We ran transition-state theory on rev-vdW-DF2//r²SCAN+rVV10 (no better than guessing on published processes) on the initial uptake of diethylzinc with no inhibitor on bare Mo(110) as against amorphous Al2O3 with 7.2 × 10¹⁴ OH/cm² (precursor at 10 Pa) (remark: this method missed its lab check on sticking probabilities; first steps on ideal surfaces, not a film's selectivity; one patch of a glass that a learned potential made; the slab has a lower form; this approach missed its lab check on selectivity; uptake on Mo(110) may be too high) and found that its log10 of the uptake rate on Mo(110) over that on Al2O3 (150 °C) is 0.5, its log10 of the uptake rate on Mo(110) over that on Al2O3 (250 °C) is 1.3 and its log10 of the uptake rate on Mo(110) over that on Al2O3 (350 °C) is 1.9.